Calculated properties

Crystal, Symmetry, experiment, Functional, Enthalpy of formation [eV per atom]
Ba2KMoNb2O9, "P-3m1, No. 164", -, r2SCANh, -2.90
Ge3O8Pt, "C2/c, No. 15", -, DFT (r2SCAN), -1.48
C3Mn6Sn2, "P4_2/m, No. 84", -, DFT (r2SCAN), 0.00
ScSe2Tl, "R-3m, No. 166", -, r2SCAN+rVV10, -1.46
Cr2Ti, "I4/mmm, No. 139", -, DFT (r2SCAN), 0.07
Ag9Au17Bi, "Imm2, No. 44", -, DFT-PBEsol, -0.03
Li10Mg9Ta4O24, P1, -, DFT (r2SCAN), -2.84
Ge3N4 (germanium(IV) nitride), "P31c, No. 159", Ge3N4 (phase not stated): formation enthalpy = -65.3 kJ/mol (298 K), hybrid DFT (HSE06), -0.09